Simulation summary

1. pristine (111) facet of Pt, ordered monolayer of the phosphonic acid C8H19O3P (R-PO(OH)2 → RPO3* + H2, R = octyl), surface density 3.75 molecules per nm², 1 in each cell: rev-vdW-DF2 (remark: this kind of calculation missed its lab check; such changes were mostly too negative) work function change upon coating -1.44 eV
2. the reaction Co(acac)2* → Co(acac)* + acac* on Si-terminated CoSi2(111) precovered with 2.7 N(CH3)2 per nm², 1.49 nm² cell, acac: acetylacetonate: rev-vdW-DF2 Co-O separation at the saddle point for the dissociating bond 2.17 Å, magnitude of the imaginary frequency at the transition state in the rigid-slab approximation 52 cm-1, net Bader charge on the adsorbate in the activated complex -0.86 e, ZPE correction to the forward barrier -0.06 eV
3. bixbyite Y2O3, aluminum incorporated on the yttrium sublattice (AlY), C2-symmetric defect with net charge 0: RPBE at r2SCAN's lattice average Al–O bond length over 4 bonds to the defect Al 1.886 Å
4. wurtzite AlN co-doped with Be (16.7% of cation sites) and Si (16.7% of cation sites), stress-free, single Al32Be8Si8N48 special quasirandom structure, collective polarization reversal through the hexagonal-BN-like intermediate: r2SCAN+rVV10 (remark: this method missed its lab check; real films switch at far lower fields) intrinsic E_c from the steepest slope of the path (forward) 35.5 MV/cm, intrinsic coercive field from the maximum slope of the switching path, backward 35.8 MV/cm
5. (0001) surface of β-Si3N4 bearing 6.0 NH2 and 6.0 NH per square nanometer, band of the N-H stretch of weakly hydrogen-bonded NH bonded to two Si (2 modes per cell) at the reacting site before the step Ru(chd)(CO)3 → Ru(chd)(CO)2* + CO (chd = 1,3-cyclohexadiene), in-plane cell area of 1.5 nm²: rev-vdW-DF2 (remark: such values missed their lab check in r2SCAN+rVV10) harmonic band position averaged over modes with intensities as weights 3260 cm-1
6. monoclinic HfO2, hydrogen–tungsten complex (H_{i}–W_{Hf}), net spin moment: 2 μB for charge -1, 1 μB for charge -2, metastable defect configuration for charge -2: HISS (remark: from an extrapolated curve; such values missed their lab check) Franck–Condon relaxation energy in charge state -2 after a vertical transition from charge state -1 1.03 eV, dimensionless Huang–Rhys coupling constant S for the defect relaxing in charge state -2 from its charge -1 geometry 35
7. cubic Sc2O3 (space group Ia-3), interstitial germanium (Ge_{i}) diffusion, path: the lowest for long-range travel, charge +4: DD-r2SCAN (remark: not checked against measurements) diffusion barrier 1.94 eV, migration volume ΔV_m = ∂E_m/∂P 5.6 Å3, minimum ∂E_m/∂ε_biax over orientations, (001) plane, tensile strain positive -287 meV/%, highest slope of migration energy vs. tensile biaxial strain in the (001) plane among hop orientations 65 meV/%, minimum strain derivative of the migration barrier over orientations, uniaxial stress along [110] (tensile strain positive) -202 meV/%, maximum strain derivative of the migration barrier over orientations, uniaxial stress along [110] (tensile strain positive) 119 meV/%
8. V_O complex with 2 N replacing 2 neighboring O, near the a-SiO2/a-InGaZnO4 interface, 0.3 angstroms inside the SiO2 (amorphous) from interface 1: HSE06 hybrid DFT (remark: one site in one model; the defect moves or rebonds away from this site) net magnetic moment (spin only) in charge state +1 1 μ_B, maximum on-site spin moment from Hirshfeld partitioning, on N, charge state +1 0.76 μ_B
9. H-covered InN(0001) with a 2×2 N-adatom reconstruction, reaction GaCl3(g) + H* → GaCl2* + HCl(g) (exchange with a surface group; the molecule's Cl atom bonds to the surface group's H atom, and the rest of the molecule stays on the surface) at a surface N adatom, A = 1.30 nm² per surface cell: RPBE//r2SCAN+rVV10 (remark: not checked against measurements) E_ads of the unreacted molecule (negative = bound) -1.80 eV, E_rxn (separated products vs. separated reactants) 0.59 eV
10. low-cristobalite SiO2 (101) facet terminated by single silanols at 4.9/nm², C atom (in C9H17N2O3Ti; bonded to H and 2 C; C-C 1.34 to 1.47 Å) of the adsorbed product of the step O-Ti(C5H5)(NMe2)2* + O3 → O-Ti(NMe2)2(C5H5O3)* (earlier: TiCp(NMe2)3 binds at O-H and loses NMe2 as HNMe2), 0.61 nm⁻² coverage: HSE06 ΔSCF on r2SCAN+rVV10 geometries (remark: not checked against measurements; the product may have lower forms) core-level C 1s binding-energy shift (relative to C bonded to H, 2 C and Ti in gaseous TiCp(NMe2)3) 0.68 eV
11. gaseous SnH3Me, name: trihydrido(methyl)tin: binary-encounter-Bethe (BEB) theory on G0W0 levels//ωB97X-D3(BJ) (remark: this method missed its lab check) maximum total electron-impact ionization cross section 8.69 Å²
12. initially clean Ge(100)-p(2×2) (asymmetric dimers) with 3.1 O/nm² added, recoil ejection of Ge from the surface, kick along the outward normal to the Ge atom, which has 1 Ge-Ge and 3 Ge-O bonds to the surface and is outermost, 1.28 nm² cell at 0 K, one trajectory after a recoil of 4.322 eV: r2SCAN molecular dynamics (remark: may be off, as the trajectory didn't conserve energy well) potential energy change at 235.39 fs 3.41 eV
13. wurtzite GaN, silicon–manganese complex (SiGa–MnGa), charge +1, spin 2, about Cs symmetry, nucleus: Ga with 4 N at 1.94 to 1.95 Å, 3.2 Å from the atom with the most spin, mean of 2 alike: DD-PBE0 on HSE06 geometries (remark: the sign means little, as η is near 1) ⁶⁹Ga quadrupolar coupling constant C_Q 4.17 MHz
14. amorphous oxide with a metal composition of In:Ga:Zn = 1:1:4, Ga atom (bonded to 4 O; 3.70 Å from the defect) at an O vacancy (charge 0; the missing O was bonded to 3 Zn; nearest metals Zn at 1.6 Å, Zn at 1.7 Å, Zn at 2.1 Å, Zn at 3.0 Å and Zn at 3.0 Å): LAK on r2SCAN geometries (remark: such values missed their lab check; a learned potential made the glass) ⁷¹Ga QCC (C_Q) -14.3 MHz
15. w-AlN, hafnium–germanium complex (HfAl–GeAl), charge +1, spin 1/2, about C1 symmetry, nucleus: N with 3 Al at 1.89 to 1.92 Å and 1 Ge at 1.91 Å, 1.91 Å from the atom with the most spin: r2SCAN on HSE06 geometries (remark: this charge is never the stable one; in a test radical the isotropic part was over 25% off the all-electron value) ¹⁴N isotropic hyperfine coupling constant 50.2 MHz, ¹⁴N anisotropic hyperfine constant b (A∥ = a + 2b) 4.89 MHz
16. the reaction CH2OH* → HCHO* + H* on N-terminated ε-TaN(10-11): RPBE//rev-vdW-DF2 transition-state energy relative to the adsorbed reactant 0.35 eV